Simulation summary

We ran PBEsol on AuGaSe2 (I-42m) and found that its bulk modulus B is 30 GPa.

We ran r2SCAN+D3(BJ)-ATM on a Cl-on-I substitution (Cl_I) (site 1 of 2) in a sheet of zirconium diiodide (ZrI2) (substitution level 1/24) and found that its energy of substitution is -0.91 eV.

When tetragonal MgY2S3 (I4/mmm) is calculated with r2SCAN, the ΔEf is -2.05 eV per atom.

We ran r2SCAN+rVV10 on a Hf-on-Ta substitution (Hf_Ta) in orthorhombic TaCo5 (Cmmm) (substitution level 1/6) and found that its density of electronic states g(E) within roughly 0.4 eV on either side of the Fermi level is 0.704 states/eV per atom, its spin polarization ratio near the Fermi energy is -55.92 %, its cell spin magnetic moment is 38.99 μB and its maximum site-projected spin moment is 1.760 μB.

We ran r2SCAN on the neutral Y vacancy (V_Y) in tetragonal Y2ScGa9 (P4/mmm) (48-atom supercell) and found that its avg. 1NN radial relaxation around the defect (+ outward, − inward) is -0.174 Å and its greatest distance moved by any host atom is 0.208 Å.

We ran r2SCAN on orthorhombic CdIn2SnAs2P2 (Fmm2) and found that its directionally averaged hole effective mass (harmonic mean) is 0.116 m_e, its G_Hill is 30.18 GPa, its E_Hill is 77.80 GPa, its mixing enthalpy with respect to I-42m CdIn2SnAs4 and I-42m CdIn2SnP4 is 5.192 meV per atom, its νH is 0.289 and its longitudinal acoustic velocity (polycrystalline average) is 4.434 km s⁻¹.

When Cr substituting for V in VRu2Si (P4/mmm) (1 in 8) is calculated with PBEsol, the spin polarization ratio near the Fermi energy is 28.31 % and the maximum site-projected spin moment is 2.566 μB.

When a Hg-on-Zn substitution (Hg_Zn) (14-fold site) in monoclinic Cu4Zn8Sn (C2/m) (substitution level 1/16) is calculated with optB86b-vdW (remark: doubtful: it includes the strain energy of another functional's geometry), the energy of substitution is 0.36 eV.